{"compound": "bare, unpassivated (-111) surface of the monoclinic polymorph of HfO2", "system": "S atom (in CH3S; bonded to C, and to 2 Hf of the surface; accepting an H bond from O) of reacted MeSH (split into CH3S (on Hf) and H (on O)), surface coverage 0.76 nm⁻²", "method": "HSE06 ΔSCF on r2SCAN+rVV10 geometries", "remark": "not checked against measurements; other products may be lower", "core-level S 2p3/2 binding-energy shift (relative to S bonded to H and C in gaseous MeSH) [eV]": -2.67}
{"compound": "pristine Co(0001)", "system": "S atom (bonded to 2 H, and to 2 Co of the surface) of intact adsorbed H2S, surface coverage 1.19 nm⁻²", "method": "PBEsol ΔSCF on r2SCAN+rVV10 geometries", "remark": "not checked against measurements; at best metastable, as a reacted form is lower", "core-level S 2p3/2 binding-energy shift (relative to S bonded to 2 H in gaseous H2S, after adding the adsorbate-free surface's work function) [eV]": -1.13}